DFT results

With r²SCAN, we obtain for Mg₂MnRuN₄ (space group I-4m2) a net magnetization of 0.12 μB per atom.